Simulation summary

GaNScTi2 (space group P4/mmm, tetragonal) by r2SCAN meta-GGA → R(450 nm) 54 %, R(550 nm) 52 %, R(633 nm) 49 %, R(650 nm) 49 %
AgPt3Zr8 (space group P4/mmm, tetragonal) by r2SCAN meta-GGA → R(450 nm) 58 %, R(550 nm) 59 %, R(633 nm) 62 %, R(650 nm) 62 %
TaW3 (space group R-3m, rhombohedral) by r2SCAN meta-GGA → R(450 nm) 53 %, R(550 nm) 55 %, R(633 nm) 60 %, R(650 nm) 60 %
AsCaPd2Si (space group I4mm, tetragonal) by r2SCAN meta-GGA → R(450 nm) 41 %, R(550 nm) 44 %, R(633 nm) 52 %, R(650 nm) 52 %
HfPd6Pt5 (space group Immm) by r2SCAN meta-GGA → R(450 nm) 60 %, R(550 nm) 66 %, R(633 nm) 68 %, R(650 nm) 69 %
MoNi4V (space group C2/m, monoclinic) by r2SCAN meta-GGA → R(450 nm) 66 %, R(550 nm) 63 %, R(633 nm) 60 %, R(650 nm) 60 %
TcIr (space group P-6m2) by r2SCAN meta-GGA → R(450 nm) 68 %, R(550 nm) 70 %, R(633 nm) 67 %, R(650 nm) 66 %
Bi3Pd12Sc (space group P4/mmm, tetragonal) by r2SCAN meta-GGA → R(450 nm) 60 %, R(550 nm) 63 %, R(633 nm) 63 %, R(650 nm) 62 %
Ge2Pd3Y (space group P63/mmc, hexagonal) by r2SCAN meta-GGA → R(450 nm) 40 %, R(550 nm) 55 %, R(633 nm) 64 %, R(650 nm) 66 %
NiSe3SnTi (space group P21/m, monoclinic) by r²SCAN+rVV10 → R(450 nm) 41 %, R(550 nm) 41 %, R(633 nm) 40 %, R(650 nm) 40 %
Ni9Sb2Sc (space group P4/mmm, tetragonal) by r2SCAN meta-GGA → R(450 nm) 49 %, R(550 nm) 59 %, R(633 nm) 64 %, R(650 nm) 65 %
Ba2O6TiY (space group Fm-3m, cubic) by r2SCAN meta-GGA → R(450 nm) 11 %, R(550 nm) 10 %, R(633 nm) 9 %, R(650 nm) 9 %
SiSr (space group Pnma, orthorhombic) by r2SCAN meta-GGA → R(450 nm) 37 %, R(550 nm) 42 %, R(633 nm) 43 %, R(650 nm) 41 %
As3La2Pd4Te (space group P-4m2, tetragonal) by r2SCAN meta-GGA → R(450 nm) 46 %, R(550 nm) 43 %, R(633 nm) 47 %, R(650 nm) 47 %
Al6CuRh5 (space group Immm, orthorhombic) by r2SCAN meta-GGA → R(450 nm) 38 %, R(550 nm) 48 %, R(633 nm) 57 %, R(650 nm) 59 %
Al4Pd2Y3 (space group C2/m, monoclinic) by r2SCAN meta-GGA → R(450 nm) 41 %, R(550 nm) 54 %, R(633 nm) 59 %, R(650 nm) 61 %
Dy4Sb3 (space group I-43d) by r²SCAN+rVV10 → R(450 nm) 38 %, R(550 nm) 34 %, R(633 nm) 41 %, R(650 nm) 40 %
Y3Pd5Si (space group Imma) by r2SCAN meta-GGA → R(450 nm) 43 %, R(550 nm) 48 %, R(633 nm) 53 %, R(650 nm) 54 %
Ba2Ga3Pt4Sb (space group P-4m2, tetragonal) by r2SCAN meta-GGA → R(450 nm) 47 %, R(550 nm) 62 %, R(633 nm) 65 %, R(650 nm) 65 %
Al5Hf4Zn2 (space group P2/m, monoclinic) by r2SCAN meta-GGA → R(450 nm) 51 %, R(550 nm) 55 %, R(633 nm) 56 %, R(650 nm) 56 %
GeNiTa (space group P4/nmm, tetragonal) by r2SCAN meta-GGA → R(450 nm) 51 %, R(550 nm) 49 %, R(633 nm) 50 %, R(650 nm) 51 %
Au4Nb5Si4 (space group I4/m, tetragonal) by r2SCAN meta-GGA → R(450 nm) 49 %, R(550 nm) 49 %, R(633 nm) 51 %, R(650 nm) 52 %
BiSc2 (space group I4/mmm, tetragonal) by r2SCAN meta-GGA → R(450 nm) 41 %, R(550 nm) 36 %, R(633 nm) 34 %, R(650 nm) 34 %
C2CoTb (space group Amm2, orthorhombic) by r2SCAN meta-GGA → R(450 nm) 40 %, R(550 nm) 34 %, R(633 nm) 35 %, R(650 nm) 37 %
HgPuRh (space group Cmcm, orthorhombic) by r2SCAN meta-GGA → R(450 nm) 49 %, R(550 nm) 56 %, R(633 nm) 56 %, R(650 nm) 56 %
Al8Ga2Pd (space group C2/m, monoclinic) by r2SCAN meta-GGA → R(450 nm) 83 %, R(550 nm) 82 %, R(633 nm) 83 %, R(650 nm) 83 %
AuLa3Mg3Tl2 (space group P-62m, hexagonal) by r2SCAN meta-GGA → R(450 nm) 54 %, R(550 nm) 57 %, R(633 nm) 60 %, R(650 nm) 59 %
In5RuY3 (space group P-62m, hexagonal) by r2SCAN meta-GGA → R(450 nm) 47 %, R(550 nm) 49 %, R(633 nm) 49 %, R(650 nm) 49 %
Hf4Ni3Pd (space group Pmm2) by r2SCAN meta-GGA → R(450 nm) 50 %, R(550 nm) 51 %, R(633 nm) 53 %, R(650 nm) 53 %
La6RuRh (space group R-3) by r2SCAN meta-GGA → R(450 nm) 51 %, R(550 nm) 54 %, R(633 nm) 58 %, R(650 nm) 58 %
Ti5VZn2 (space group I4/mmm, tetragonal) by r2SCAN meta-GGA → R(450 nm) 50 %, R(550 nm) 52 %, R(633 nm) 53 %, R(650 nm) 53 %
CuMgNiZr (space group F-43m, cubic) by r2SCAN meta-GGA → R(450 nm) 48 %, R(550 nm) 49 %, R(633 nm) 48 %, R(650 nm) 46 %